Formula, Space group, Functional, Result
γ-CaP2O6, -, r²SCAN, Kurtz–Perry effective second-harmonic generation coefficient d_KP 0.10 pm/V; largest nonlinear optical coefficient d with fundamental and second harmonic polarised in the same direction 0.22 pm/V; Miller δ 0.030 pm/V
BaNi2P4, Immm, r²SCAN, NN Ni–P separation 2.18 Å; NN Ba–P separation 3.31 Å